Simulation summary

According to r²SCAN-D4//ωB97X-D3(BJ), the gas-phase dissociative electron attachment e⁻ + NbCl4(NEtMe) → NbCl3(NEtMe) + Cl⁻ (remark: not checked against measurements) has a thermochemical threshold energy at 0 K of -0.34 eV. According to B2GP-PLYP-D3(BJ)//ωB97X-D3(BJ), the gas-phase loss of neutral pyridine from Mo(CO)5(py) on electron-impact ionization, giving Mo(CO)5⁺ and 2 outgoing electrons (py: pyridine) (remark: not checked against measurements) has a thermochemical threshold energy at 0 K of 10.00 eV. At the PBE0-D3(BJ)//ωB97X-D3(BJ) level, the gas-phase ion-pair formation e⁻ + WCl5(NHtBu) → WCl4(NHtBu)⁺ + Cl⁻ + e⁻ (remark: not checked against measurements) shows a thermochemical threshold energy at 0 K of 6.30 eV. At the CCSD(T)//ωB97X-D3(BJ) level, the reaction ZrCl$_{4}$(C$_{2}$H$_{4}$)(g) + e⁻ → ZrCl$_{3}$(C$_{2}$H$_{4}$)⁺(g) + Cl(g) + 2e⁻ (remark: not checked against measurements) shows a thermochemical threshold energy at 0 K of 11.21 eV. According to PBE0-D3(BJ)//ωB97X-D3(BJ), the gas-phase dissociative electron attachment e⁻ + LaH(OiPr)2 → LaH(OiPr)⁻ + OiPr (remark: not checked against measurements) has a thermochemical threshold energy at 0 K of 4.07 eV. According to r²SCAN-D4//ωB97X-D3(BJ), the gas-phase ion-pair formation e⁻ + TiCl3(Me-amd) → TiCl2(Me-amd)⁺ + Cl⁻ + e⁻ (Me-amd: N,N'-dimethylacetamidinato) (remark: not checked against measurements) has a thermochemical threshold energy at 0 K of 6.62 eV. At the CCSD(T)//ωB97X-D3(BJ) level, the gas-phase dissociative electron attachment e⁻ + Hf(MeCp)Me → Hf(MeCp)⁻ + CH3 (remark: not checked against measurements; a ground state's spin is unsure; spin-contaminated) shows a thermochemical threshold energy at 0 K of 2.56 eV. According to PBE0-D3(BJ)//ωB97X-D3(BJ), the gas-phase dissociative electron attachment e⁻ + NbPhCl4 → NbPhCl3⁻ + Cl (remark: not checked against measurements) has a thermochemical threshold energy at 0 K of 0.87 eV. According to B2GP-PLYP-D3(BJ)//ωB97X-D3(BJ), the reaction Fe(CO)$_{4}$(PF$_{3}$)(g) + e⁻ → Fe(CO)$_{3}$(PF$_{3}$)⁺(g) + CO(g) + 2e⁻ (remark: not checked against measurements; the double hybrid and the other functionals disagree; a ground state's spin is unsure) has a thermochemical threshold energy at 0 K of 11.06 eV. At the B2GP-PLYP-D3(BJ)//ωB97X-D3(BJ) level, the gas-phase dissociative electron attachment e⁻ + LaEt2(NH2) → LaEt2⁻ (rearranged) + NH2 (remark: not checked against measurements) shows a thermochemical threshold energy at 0 K of 3.46 eV. According to PBE0-D3(BJ)//ωB97X-D3(BJ), the gas-phase ion-pair formation e⁻ + Ge(NH2)(dmamp) → Ge(NH2)⁻ + dmamp⁺ (rearranged) + e⁻ (dmamp: 1-dimethylamino-2-methyl-2-propoxo) (remark: not checked against measurements) has a thermochemical threshold energy at 0 K of 8.49 eV. According to ωB97M-V//ωB97X-D3(BJ), the gas-phase dissociative ionization e⁻ + B(SMe)3 → B(SMe)2 + SMe⁺ (rearranged) + 2 e⁻ (remark: not checked against measurements) has a thermochemical threshold energy at 0 K of 12.13 eV. At the PBE0-D3(BJ)//ωB97X-D3(BJ) level, the gas-phase dissociative electron attachment e⁻ + MgPhCl → MgCl⁻ + Ph (remark: not checked against measurements) shows a thermochemical threshold energy at 0 K of 1.40 eV. At the ωB97M-V//ωB97X-D3(BJ) level, electron-impact ionization of gaseous AsH$_{2}$(hmds) with loss of the hmds ligand as a neutral, giving AsH$_{2}$⁺ and 2 outgoing electrons (hmds: bis(trimethylsilyl)amido) (remark: not checked against measurements) shows a thermochemical threshold energy at 0 K of 12.21 eV. According to B2GP-PLYP-D3(BJ)//ωB97X-D3(BJ), the neutral-F-loss channel of dissociative electron attachment to gaseous NbF$_{5}$(py), giving NbF$_{4}$(py)⁻ (py: pyridine) (remark: not checked against measurements) has a thermochemical threshold energy at 0 K of 4.29 eV. According to B2GP-PLYP-D3(BJ)//ωB97X-D3(BJ), the gas-phase dissociative ionization e⁻ + AsMe2(OtBu) → AsMe(OtBu) + CH3⁺ + 2 e⁻ (remark: not checked against measurements) has a thermochemical threshold energy at 0 K of 12.39 eV.